Calculated properties

RPBE//rev-vdW-DF2 predicts that Al(C2H5)(CH3)(ads) → Al(C2H5)(ads) + CH3(ads) on Al3Ti(110) with Al termination (remark: no saddle, as the path falls straight to the products) has an energy of the proposed path's top above the adsorbed reactant of 0.04 eV. harmonic transition-state theory on r2SCAN+rVV10//rev-vdW-DF2 predicts that Ru(PF3)4(ads) → Ru(PF3)3(ads) + PF3(ads) on RuAl(100) with Al termination (remark: the same calculation in rev-vdW-DF2 missed its lab check on barriers; an adsorbate has partly split) has a log10 of the backward rate constant in s⁻¹ (300 °C, per site at unit coverages) of -15.2. r2SCAN+rVV10//rev-vdW-DF2 predicts that the reaction H2* → 2 H* on Rh(111) precovered with 3.0 CH2CHCH2 per nm² (1.01 nm² cell) (remark: the same calculation in rev-vdW-DF2 missed its lab check on clean surfaces' barriers; an adsorbed state may be short-lived; it may split as it lands; the slab's lower magnetic state isn't used) has an activation barrier from the adsorbed reactant of 0.00 eV. rev-vdW-DF2 predicts that O3 on Ir(111) with 5.8 preadsorbed O atoms per nm² (simulation cell of 1.03 nm² in the surface plane) (remark: an adsorbed state may be short-lived; it may split as it lands) has a shortest bond from adsorbate O to surface Ir of 1.98 Å and a longest O-O bond length within the adsorbate of 1.44 Å. PBEsol predicts that rutile-phase TiO2 containing 2 Al in place of Ti and 1 vacant O site per 16 formula units (lowest-energy configuration found, (001) film under 0% biaxial strain, space group Cm, ideal rutile axes with a ≤ b, single domain at 0 K and constant strain) (remark: the same calculation in r2SCAN+rVV10 missed its lab check; functionals disagree on whether it's polar; seems to include a switch that may be irreversible; the cell is polar, so this may be a frozen ferroelectric's response; undoped rutile TiO2 comes out much too soft) has a permittivity between fields of ±1 MV/cm (normal to the film) of 271, a polarization induced by 1 MV/cm (normal to the film, in the stiffer sense) of 11.88 μC/cm² and an energy density stored at 1 MV/cm (normal to the film, in the stiffer sense) of 4.97 J/cm³. one-shot HSE06 on r2SCAN+rVV10 orbitals and geometries predicts that an m-ZrO2 (-101) slab in vacuum (P21/c, 5 cation layers) (bare surfaces) (remark: not checked against measurements; the k-mesh can miss a band edge) has an electron affinity (from the bulk band edge, mean of both faces) of 2.34 eV. optB88-vdW//rev-vdW-DF2 predicts that decomposition of adsorbed CH2CN to adsorbed CH2 and adsorbed CN on Co/Si-terminated CoSi(100) (remark: the same calculation in rev-vdW-DF2 missed its lab check) has an activation barrier from the adsorbed reactant of 1.01 eV. PBE0-D3(BJ)//ωB97X-D3(BJ) predicts that the dissociation of POF2 into PF2 and O in the gas phase (remark: not checked against measurements) has a bond dissociation energy at 0 K of 5.06 eV.